Calculated properties

Crystal	Method	Result
hexagonal BN(0001) on a TiO2(110) [P42/mnm] substrate	r2SCAN+rVV10	work of separation 0.322 J/m²; minimum distance across the interface d_min 2.85 Å; interfacial dipole shift 0.00736 eV
face-centered cubic Pt(111) on a CsCl-type HoRh(111) substrate	r2SCAN+rVV10	work of separation 4.06 J/m²; minimum distance across the interface d_min 2.68 Å; work function of Pt minus that of HoRh 1.87 eV